First-principles data

Compound	Case	Theory	Remark	Isotropic ²⁷Al HFCC [MHz]	Axial part b of the aluminum-27 hyperfine interaction (A∥ = A_iso + 2b) [MHz]
sapphire (Al₂O₃)	Y(Al)-N(O) complex, charge 0, spin 1/2, about C1 symmetry, nucleus: Al with 5 O at 1.83 to 1.99 Å and 1 N at 1.92 Å, 1.92 Å from the atom with the most spin	PBEsol on HSE06 geometries	the isotropic part lacks core polarization	-23.8	1.21
AlN	Zr(Al)-O(N) complex, charge +1, spin 1/2, about Cs symmetry, nucleus: Al with 4 N at 1.87 to 1.90 Å, 3.3 Å from the atom with the most spin	DD-PBE0 on HSE06 geometries	the isotropic part lacks core polarization	19.6	1.51